Simulation summary

rev-vdW-DF2 run on Al/Co-terminated CoAl(110): Al(Me-amd)(C2H5)2* -> Al(C2H5)2* + Me-amd*, Me-amd: N,N'-dimethylacetamidinate finished: Al-N distance in the transition state (breaking bond) = 2.88 Å, magnitude of the transition state's imaginary frequency (rigid slab) = 40 cm-1, net Bader charge on the adsorbate in the transition state = -0.18 e, zero-point correction to the forward barrier = 0.00 eV
rev-vdW-DF2 run on dissociation of Al(N(CH3)2)3F* into Al(N(CH3)2)2F* and N(CH3)2* on Al/Rh-terminated RhAl(110) (remark: DFT didn't follow the whole path) finished: Al-N distance in the transition state (breaking bond) = 2.00 Å, magnitude of the transition state's imaginary frequency (rigid slab) = 15 cm-1, net Bader charge on the adsorbate in the transition state = -0.94 e, zero-point correction to the forward barrier = -0.04 eV